First-principles data

RbNa$_2$P [No. 166] / DFT-PBEsol / lowest optical phonon at the zone centre (negative if imaginary) 49.39 cm⁻¹